Simulation summary

PBEsol predicts that the point defect Te_{S}⁰ in ordered ZnTe0.5Se0.25S0.25 in P-42m (32-atom cell, μ_i = μ_i(pure element)) has a formation enthalpy of 0.6 eV.
PBE+D3 predicts that a neutral O interstitial in rutile SnO2 in P42/mnm (24-atom cell, Sn-rich) has a formation enthalpy of 4.6 eV.
PBE+D3(BJ) gives a neutral Mg vacancy in MgGeN2 in R-3m (28-atom cell, from the pure elements) (remark: doubtful: it includes the strain energy of another functional's geometry) a formation enthalpy of 5.3 eV.
PBEsol predicts that the point defect Ti_{Zn}⁰ in Cu3Au-type TiZn3 (32-atom supercell, Ti-rich conditions) has a formation enthalpy of 0.1 eV.
r2SCAN+D3(BJ) gives the point defect V_{Ir}⁰ in LaIrSi3 in I4mm (45-atom cell, μ_i = μ_i(pure element)) a formation enthalpy of 4.1 eV.
Experimentally, Ti (P63/mmc) has a vacancy formation energy of 1.27 eV. LDA gives the point defect V_{Ti}⁰ in face-centered cubic Ti (27-atom cell, μ_i = μ_i(pure element)) (remark: doubtful: it includes the strain energy of another functional's geometry) a formation enthalpy of 2.1 eV.
r2SCAN+rVV10 predicts that a neutral Sr vacancy in SrB6 in Pm-3m (56-atom cell, B-rich) (remark: doubtful: it includes the strain energy of another functional's geometry) has a formation enthalpy of 2.4 eV.
r2SCAN+D3(BJ) predicts that the point defect V_{Ta}⁰ (next to 3 S and 4 Se) in PdTa2S3Se3 in Cm (27-atom cell, μ_i = μ_i(pure element)) has a formation enthalpy of 6.3 eV.
PBEsol predicts that a neutral Zr vacancy in Zr3C2 in R-3c (30-atom cell, C-rich) has a formation enthalpy of 4.3 eV.
PBEsol predicts that the point defect V_{N}⁰ (next to 4 Ga) in Ga2AlN3 in P6_3mc (48-atom cell, μ_i = μ_i(pure element)) has a formation enthalpy of 3.6 eV.
r2SCAN predicts that the point defect Al_{Ti}⁰ in TiTaAg3Al3 in Pmm2 (32-atom cell, μ_i = μ_i(pure element)) (remark: doubtful: it includes the strain energy of another functional's geometry) has a formation enthalpy of -0.2 eV.
PBEsol gives the point defect H_{i}⁰ in ordered Hf0.75Ti0.25O2 in I-42m (24-atom cell, μ_i = μ_i(pure element)) a formation enthalpy of 1.9 eV.
LDA predicts that a neutral S vacancy (next to 3 W) in MoWS4 in P-6m2 (under -1% of biaxial strain in the (0001) plane, 24-atom cell, from the pure elements) (remark: doubtful: it includes the strain energy of another functional's geometry) has a formation enthalpy of 3.6 eV.
PBE+D4 gives a neutral Hg vacancy in HgZnTe2 in P3m1 (36-atom cell, from the pure elements) (remark: doubtful: it includes the strain energy of another functional's geometry) a formation enthalpy of 0.9 eV.
r2SCAN+SOC predicts that the point defect V_{Nb}⁰ (next to 2 As and 4 P) in ordered NbAs0.5P0.5 in Imm2 (36-atom cell, μ_i = μ_i(pure element)) (remark: doubtful: it includes the strain energy of another functional's geometry) has a formation enthalpy of 4.2 eV.
LDA predicts that the point defect Sc_{Y}⁰ (site 3 of 3) in Y3Sc2GaN6 in P3m1 (36-atom cell, μ_i = μ_i(pure element)) (remark: doubtful: it includes the strain energy of another functional's geometry) has a formation enthalpy of -0.3 eV.
PBE gives the point defect V_{N}⁰ (next to 4 Hf and 2 Ti) in ordered Hf0.75Ti0.25N in Pm-3m (32-atom cell, μ_i = μ_i(pure element)) a formation enthalpy of 3.0 eV.
PET-MAD-S 1.6 (machine-learned potential) predicts that the point defect W_{Ta}⁰ in TaWTiN3 in P3 (36-atom cell, μ_i = μ_i(pure element)) has a formation enthalpy of 1.6 eV.
LAK predicts that the point defect S_{i}⁰ in Pb7S6Se in C2/m (28-atom cell, μ_i = μ_i(pure element)) (remark: doubtful: it includes the strain energy of another functional's geometry) has a formation enthalpy of 1.6 eV.
MACE-MPA-0 (machine-learned potential) predicts that the point defect P_{In}⁰ in luzonite-type Ga0.75In0.25P in P-43m (32-atom cell, μ_i = μ_i(pure element)) has a formation enthalpy of 1.9 eV.
LDA gives the point defect V_{Ga}⁰ (next to 4 As) in ordered GaSb0.5As0.5 in P-4m2 (24-atom cell, μ_i = μ_i(pure element)) a formation enthalpy of 3.1 eV.
PBEsol gives a neutral Ta interstitial in TaNbC in P3m1 (27-atom cell, from the pure elements) a formation enthalpy of 7.0 eV.
Experimentally, Al (fcc, Fm-3m) has a vacancy formation energy of 0.68 eV (muon trapping). AM05 predicts that the point defect V_{Al}⁰ in Al in Fm-3m (36-atom cell, μ_i = μ_i(pure element)) (remark: doubtful: it includes the strain energy of another functional's geometry) has a formation enthalpy of 0.9 eV.
PBEsol predicts that the point defect Mg_{i}⁰ in cubic RbMgH3 (40-atom cell, μ_i = μ_i(pure element)) has a formation enthalpy of 4.9 eV.